Calculated properties

V2CuAl (space group P4/mmm), neutral Al-on-Cu antisite, 32-atom cell, from the pure elements
functional: r²SCAN+D3(BJ)-ATM
ΔEf: -0.54 eV

Fe4Si3Ti (space group P4/mmm), V_Si^0 defect (site 3 of 3), 32-atom cell, from the pure elements
functional: SG4
ΔEf: 3.27 eV